[r2SCAN] AlCoSi [No. 62]: ΔE_f = -0.32 eV atom⁻¹
[PBE] AlRhVTi [No. 216]: ΔE_f = -0.59 eV atom⁻¹